First-principles data

Q: What does harmonic transition-state theory on optB88-vdW//rev-vdW-DF2 give for the formation of N(CH3)2* and SiH3* from SiH3N(CH3)2* on the Si-terminated (111) face of CoSi2 precoated with silicon at 16.1 at./nm² (1.12 nm² cell) (remark: the same calculation in rev-vdW-DF2 missed its lab check on clean surfaces' barriers; may be too fast, as any rise to the separated fragments isn't counted)?
A: The log10 of the rate constant of the forward reaction in s⁻¹ at 200 °C is 8.5, the log10 of the rate constant of the forward reaction in s⁻¹ at 300 °C is 9.3, the log10 of the rate constant of the forward reaction in s⁻¹ at 400 °C is 9.8 and the log10 of the reactive sticking coefficient at 300 °C is -2.7.

Task: estimate the DFT-LDA result for a bilayer of H-WSeTe (Te-W-Se from the bottom) on H-WSeTe (Se-W-Te from the bottom) in AbA AbA stacking (sites lettered from the bottom, anions in capitals) (remark: not checked against measurements).
Answer: energy relative to AbA BcB stacking 69.28 meV per unit cell and vertical separation between the closest atomic planes of neighboring layers 4.217 Å

Q: What does DD-RSH-CAM give for a lanthanum-for-indium substitution in Al3As4In [P-43m, No. 215] (an ordered alloy) (remark: a charge may not be stable)?
A: The q_max (stable charge states) is 1 e and the lowest stable charge state is 0.00 e.

Q: What does r²SCAN+rVV10 give for a neutral B atom on In's site in clean (110)-oriented InP surface (1.47 nm² cell) (remark: this method missed its lab check)?
A: The energy change on moving the atom from the sixth layer to the top layer is -0.51 eV, the segregation energy from the sixth atomic layer to the second atomic layer, negative if favourable is -0.31 eV, the subsurface segregation energy from layer 6 to layer 3, negative if favored is -0.10 eV and the ΔE_seg (L6 → L4), <0 favourable is -0.05 eV.

Task: estimate the PBEsol ΔSCF on r²SCAN+rVV10 geometries result for an N atom (bonded to C and Ta) of intact adsorbed Ta(NtBu)(NEt2)3 on bare alpha-Al2O3 (0001) (coverage 0.73 per nm²) (remark: its lab check passed, but had no case like this; partly dissociated, with a bond stretched by over 18%).
Answer: EB(N 1s) (adsorbate-free surface E_vac = 0, calibrated to one experimental line) 402.46 eV

Task: estimate the PBEsol on HSE06 geometries result for a technetium-for-silicon substitution in low quartz (O2Si) (charge -1, spin 2, about C2 symmetry, nucleus: Si with 4 O at 1.58 to 1.63 Å, 3.19 Å from the atom with the most spin, mean of 2 alike) (remark: the isotropic part lacks core polarization).
Answer: ²⁹Si a_iso -7.75 MHz and anisotropic ²⁹Si hyperfine constant b (A∥ = a + 2b) -0.70 MHz

Q: What does PBE0-D3(BJ) on r²SCAN+rVV10 geometries give for one Ar atom in amorphous Si44O66 cell representing SiOₓ at x = 1.5 (at one cell's lowest site, centred 3.36 Å from the nearest atom of the undisturbed glass, closest contact Ar to O 3.38 Å) (remark: not checked against measurements; the glass is a bond-switching model)?
A: The insertion energy (from the gas phase, negative when bound) is -0.28 eV.

Q: What does RPBE//rev-vdW-DF2 give for Rh(CH2CHCHCH2)Cp adsorbed on Rh(111) precovered with 5.7 NH per nm² (1.57 nm² cell) (remark: the same calculation in rev-vdW-DF2 missed its lab check on clean surfaces)?
A: The formation energy (against Rh(CH2CHCHCH2)Cp(g)) is 1.56 eV and the change in adsorbate binding energy from the clean surface (positive = weakened, negative = strengthened) is 2.13 eV.

Task: estimate the RPBE//rev-vdW-DF2 result for cyclo[CCHCHCHCHCH]* -> CHCHCHCHCHC* on Al/Ru-terminated RuAl(110).
Answer: intrinsic activation energy of the surface step, from the adsorbed reactant 0.57 eV

Task: estimate the r²SCAN ΔSCF on r²SCAN+rVV10 geometries result for a C atom (bonded to 3 H and Pt, and to W of the surface) of intact adsorbed Pt(MeCp)Me3 on pristine W(110) (coverage 0.88 per nm²) (remark: not checked against measurements; partly dissociated, with a bond stretched by over 18%; at best metastable, as a reacted form is lower).
Answer: C 1s XPS chemical shift vs. C bonded to 3 H and Pt in gas-phase (MeCp)PtMe3 (adsorbate-free surface work function added) -0.82 eV, initial-state part of the C 1s shift (relative to C bonded to 3 H and Pt in gaseous Pt(MeCp)Me3, after adding the adsorbate-free surface's work function) 1.65 eV and final-state (screening) part of the C 1s shift (relative to C bonded to 3 H and Pt in gaseous Pt(MeCp)Me3, after adding the adsorbate-free surface's work function) -2.47 eV

Task: estimate the LAK on r²SCAN geometries result for an O atom (bonded to 1 In and 2 Ga; 3.00 Å from the defect) at an O vacancy with one H 4.3 Å away (charge -1; as H on metal; the missing O was bonded to 1 In and 2 Ga; the metals nearest to the vacant site are Ga at 1.6 Å, Ga at 1.7 Å, In at 1.8 Å, Ga at 2.7 Å and Ga at 4.2 Å) in amorphous In-Ga oxide (In:Ga = 1:1) (remark: such values missed their lab check; a learned potential made the glass; metals trap two of the electrons, and in HSE06 such forms are almost never as stable as charge +1).
Answer: ¹⁷O quadrupole coupling constant (C_Q) 4.36 MHz

Q: What does HSE06 (partly with r²SCAN force constants) + T-matrix and Boltzmann transport give for a titanium-for-gallium substitution in zinc-blende AsGa [F-43m, No. 216] (charge -1, 2 unpaired electrons, no free-carrier scattering, 1e20 defects/cm³) (remark: the same calculation in r2SCAN missed its lab check on dopants that give free carriers; the defect's scattering is probably a little low; leaves out scattering by the defect's spin or reorientation; from a small supercell, whose images affect the defect strongly)?
A: The 200 K lattice thermal conductivity is 43.6 W m⁻¹ K⁻¹, the 400 K lattice thermal conductivity is 24.0 W m⁻¹ K⁻¹ and the 600 K lattice thermal conductivity is 16.4 W m⁻¹ K⁻¹.

Task: estimate the detailed balance with unit sticking on rev-vdW-DF2 result for AlH2(iPr-amd) adsorbed on Al/Cu-terminated θ-CuAl2(101) (iPr-amd: N,N'-diisopropylacetamidinate) (remark: this method missed its lab check on binding energies).
Answer: log10 of the rate constant for desorption in s⁻¹ at 200 °C 5.0, log10 of the rate constant for desorption in s⁻¹ at 300 °C 7.4 and log10 of the rate constant for desorption in s⁻¹ at 400 °C 9.1

Task: estimate the DFT (r2SCAN) result for a carbon interstitial in NV2 [P-31m, No. 162] (most stable site, C next to 6 V and 1 N, host N displaced off the lattice sites) (remark: rough, from a coarse k-mesh).
Answer: relaxation volume 4.8 Å^3

Q: What does HSE06 on r²SCAN geometries give for an H on metal at an O vacancy holding one H (charge -1; with two electrons trapped on metals) in amorphous oxide with a metal composition of In:Ga:Zn = 5:1:6 (remark: such values missed their lab check, which had only other elements; a learned potential made the glass; most sites may ionize in a larger cell; some sites aren't minima in HSE06; some sites include a lasting rearrangement of the glass; most sites are probably less stable than at charge +1)?
A: The mean abs(C_Q) of ²H over 10 sites coordinated by 1 In and 1 Zn is 0.062 MHz and the site-averaged ²H quadrupolar coupling magnitude abs(C_Q) over 3 sites bonded to 2 Zn is 0.076 MHz.

Task: estimate the harmonic transition-state theory on rev-vdW-DF2 result for loss of one H atom from adsorbed CHCHCH to the surface, forming CHCHC* and H*, on Si-terminated Mo5Si3(110) (remark: this method missed its lab check on barriers; the barrier may be too low, as DFT didn't follow the whole path; the barrier may be far too high, as the path may not begin at the reactant's lowest pose).
Answer: log10 of the rate constant of the forward reaction in s⁻¹ at 200 °C 3.4, log10 of the rate constant of the forward reaction in s⁻¹ at 300 °C 5.1, log10 of the rate constant of the forward reaction in s⁻¹ at 400 °C 6.3 and log10 of the site-normalized backward rate constant in s⁻¹ at unit coverages, 300 °C 5.5

Q: What does DFT (r2SCAN) give for Ru at the Σ5 (310)[001] symmetric tilt grain boundary in fcc Ir (1.07 solute atoms per nm²) (remark: this method missed its lab check)?
A: The minimum segregation energy over all sites, relative to the most stable bulk Ir site (negative if bound) is -0.07 eV.

Task: estimate the DFT (r2SCAN) result for Mg on Si's site next to interstitial F in 4H-SiC [P63mc] (4H polytype, charge +1, C1 but nearly Cs symmetry, atom: the defect's F, with 1 C and 1 Mg as neighbours) (remark: the ground state's spin is unsure).
Answer: highest local vibrational mode (LVM) frequency with only this atom allowed to move 756 cm⁻¹, ν̃_E (intermediate-stiffness axis, all other atoms fixed) 219 cm⁻¹ and Einstein-oscillator wavenumber ν̃_E for one atom vibrating along its axis of smallest force constant in an otherwise rigid lattice 160 cm⁻¹

Q: What does r²SCAN+rVV10 give for Nb_6 on TiN(111):O, with O in all sites of the next N layer (unreacted with the surface) (remark: this method missed its lab check; a larger cell may hold a lower, longer shape; an idealized termination)?
A: The total energy difference, heaped or upright configuration minus flat-lying configuration is -1.38 eV.

Task: estimate the DFT (r2SCAN) result for diffusion of interstitial tantalum in IrO2 [P4_2/mnm, No. 136] (remark: not checked against measurements; a structure wasn't relaxed in its final electronic state).
Answer: energy barrier for migration parallel to [001] 0.77 eV, Em (3D) 1.15 eV and transition-state solution energy of Ta, highest saddle, vs. elemental bulk Ta 0.53 eV

Task: estimate the r²SCAN+rVV10 result for the reaction O-H* + TaCl5 → O-TaCl4* + HCl (first ligand exchange) on hydroxylated (-111) surface of monoclinic ZrO2, bearing 4.5 bridging OH groups per square nanometre (1.33 nm² cell) (remark: the saddle covers only part of the step).
Answer: zero-point vibrational energy (ZPVE) correction to the TS energy, relative to the separated reactants -0.06 eV

Task: estimate the DFT (PBEsol) result for perovskite SrZrO3 with 1 Al for Zr and 1 Ta for Zr in 8 formula units (lowest arrangement found, stress-free, space group P-1, pseudocubic axes a ≤ b ≤ c, single domain at 0 K and fixed strain) (remark: the same calculation in r2SCAN+rVV10 missed its lab check).
Answer: smallest principal component of the static permittivity tensor 33.8, second-largest principal static dielectric constant 36.5 and ε_static (largest eigenvalue) 80.1

Task: estimate the DFT (r2SCAN) result for interstitial hydrogen near the interface between amorphous Al2O3 and bixbyite In2O3(001) (1.2 Å into the amorphous Al2O3 from interface 1, bonded to 1 O at charge +1, bonded to 2 In at charge -1) (remark: one site in one model; one charge is only metastable; its depth differs with its charge; the same calculation in HSE06 missed its lab check).
Answer: ε(+1/-1) relative to the valence band maximum of bixbyite In2O3 2.97 eV

Task: estimate the PBEsol on HSE06 geometries result for the complex formed by an oxygen vacancy and a tungsten-for-hafnium substitution in monoclinic HfO2 [P2_1/c, No. 14] (charge -2, spin 1, on the O site with 3 Hf at a mean 2.08 Å, about C1 symmetry, nucleus: Hf with 7 O at 2.05 to 2.26 Å, 3.73 Å from the atom with the most spin) (remark: the ground state is unsure).
Answer: atomic spin population (Voronoi partitioning) 0.013 electrons